- Ba1 Lu4 O8 Pb1 (space group Amm2), -3% isotropic strain within the (001) plane: DFT (r2SCAN) largest Pb–ligand distance in the first coordination shell 2.410 Å, perpendicular strain ε_⊥ along the (001) normal 2.537 %
- Ag2PbBr4 (space group C2/m), +1.5% biaxial strain in the (010) plane: DFT-PBEsol largest Pb–ligand distance in the first coordination shell 3.033 Å, perpendicular strain ε_⊥ along the (010) normal -1.363 %
- Pb3SnS2Se2 (space group Cmmm), at 2 GPa: DFT (r2SCAN) largest Pb–ligand distance in the first coordination shell 3.026 Å, relative change in volume ΔV/V_0 -3.555 %
- Pb2 S2 Se1 Sn2 Te1 (space group Pm), +1.2% strain applied along the [100] axis: r2SCAN+rVV10 largest Pb–ligand distance in the first coordination shell 3.635 Å, ⟨ε_⊥⟩ -0.384 %